Compound, Symmetry, Case, Method, Theoretical bandgap energy [eV]
Sr2BiI(11-20) surface, #166, 9.7 Å slab, DFT-HSE06, 1.28
Cu6Zn5Al(010) surface, #65, 6.3 Å slab, HSE12s, 0.00
KMnF4(010) surface, #14, 3.8 Å slab, DFT-r2SCAN, 2.05
ordered Mg0.25Cd0.25Hg0.5Te(11-20) surface, #160, 6.9 Å slab, DFT-HSE06, 1.90
Y3Au2Ga(110) surface, #123, 5.0 Å slab, DFT-HSE06, 0.00
Ga3NP2(010) surface, #44, 10.9 Å slab, GW (G0W0@r2SCAN), 1.65
ordered PbS0.75Se0.25, #11, -, HISS+SOC, 0.43
ordered TiTa0.5Nb1.5, #2, -, DFT-HSE06, 0.00
La2C2O, -, "slab model of the (010) surface, slab thickness of about 9 Å, indexed in the ordered cell, C atoms nearest the surface replaced with Si", DFT-HSE06, 0.00
ZnHfN2(11-20) surface, #156, 4.8 Å slab, HSE12, 2.98
TiNb3C2P2, P3m1, "(11-20) surface, 8.1 Å film", DFT-HSE06, 0.00
Ba4SnF10(100) surface, #87, 9.6 Å slab, DFT-HSE06, 3.55